Simulation summary

At the PBEsol level, the point defect Ge_In in tetragonal Rb2KInF6 (1 in 4) shows a substitution energy E<sub>sub</sub> of 1.75 eV.
At the r2SCAN level, Hf substituting for Zr in ZrTa3C4 (space group Pmmm) (1 in 4) shows a substitution energy E<sub>sub</sub> of -0.18 eV.